Crystal & Symmetry & Theory & Volume [Å³/atom] \\
\hline
Al3CdInO8Zn & Cm & PBEsol & 10.9 \\